First-principles data

NdCu2Ge2 (#139) by r2SCAN => D_calc 7.94 g/cm3, energy relative to the most stable decomposition products -82 meV per atom, Fermi-level density of states 0.24 per eV per atom
UPtAs (#194) by r2SCAN => D_calc 13.39 g/cm3, energy relative to the most stable decomposition products 8 meV per atom, Fermi-level density of states 0.86 per eV per atom